Simulation summary

PBEsol gives Zn2KRbF6 in Fm-3m a transverse speed of sound in a polycrystal of 2.874 km/s and an elastic Debye temperature of 400.7 K.
PBEsol gives SnCa4As7 in Cm a transverse speed of sound in a polycrystal of 2.238 km/s and an elastic Debye temperature of 263.4 K.
PET-OMat-S (machine-learned potential) predicts that WMoTa4 in Cmmm has a transverse speed of sound in a polycrystal of 1.814 km/s and an elastic Debye temperature of 235.3 K.
MACE-MPA-0 (machine-learned potential) gives AlGaTeSSe in P1 a transverse speed of sound in a polycrystal of 2.158 km/s and an elastic Debye temperature of 237.5 K.
MACE-MPA-0 (machine-learned potential) gives Nb6C2ON3 in Cm (remark: doubtful: it relaxed to a cell whose proportions differ from the given one's by over 8%) a transverse speed of sound in a polycrystal of 3.098 km/s and an elastic Debye temperature of 457.0 K.
PBEsol gives HfSn2GeO8 in Pmmm a transverse speed of sound in a polycrystal of 3.604 km/s and an elastic Debye temperature of 528.6 K.
PET-MAD-S 1.6+D3(BJ) (machine-learned potential) gives Be2Na2AsP in C2/m a transverse speed of sound in a polycrystal of 3.912 km/s and an elastic Debye temperature of 495.9 K.
PBEsol predicts that Ga3AlGeSb2Te in Cm has a transverse speed of sound in a polycrystal of 2.419 km/s and an elastic Debye temperature of 264.9 K.
PBEsol predicts that HfTi2N in Cmmm has a transverse speed of sound in a polycrystal of 3.432 km/s and an elastic Debye temperature of 465.5 K.
HSE06 predicts that Mg4SO3 in Amm2 has a transverse speed of sound in a polycrystal of 2.981 km/s and an elastic Debye temperature of 409.7 K.
r2SCAN gives Al9Ni2Ti in P-1 a transverse speed of sound in a polycrystal of 3.476 km/s and an elastic Debye temperature of 475.1 K.
PBEsol predicts that Li4K4Se3S in I4mm has a transverse speed of sound in a polycrystal of 2.494 km/s and an elastic Debye temperature of 289.0 K.
PBEsol gives BaSb2O6 in Pbam a transverse speed of sound in a polycrystal of 3.356 km/s and an elastic Debye temperature of 465.0 K.
PBEsol gives SnZnLi2S3Se in P1 a transverse speed of sound in a polycrystal of 2.208 km/s and an elastic Debye temperature of 263.5 K.
PBEsol predicts that MnZnSn2O6 in R3 has a transverse speed of sound in a polycrystal of 2.542 km/s and an elastic Debye temperature of 376.5 K.
PET-OMat-S (machine-learned potential) gives Ba2Sr4Se3Te3 in C2/m a transverse speed of sound in a polycrystal of 2.098 km/s and an elastic Debye temperature of 208.7 K.
SevenNet-l3i5 (machine-learned potential) predicts that PdKCsICl3 in Pm has a transverse speed of sound in a polycrystal of 1.152 km/s and an elastic Debye temperature of 114.2 K.
PBEsol predicts that Ba2Ag5BiSe6 in C2/m has a transverse speed of sound in a polycrystal of 1.639 km/s and an elastic Debye temperature of 187.4 K.